{"compound": "Ca5Au2Sb", "space_group": "I4/mcm", "system": "(102) surface", "method": "r²SCAN", "vacuum work function [eV]": 2.98}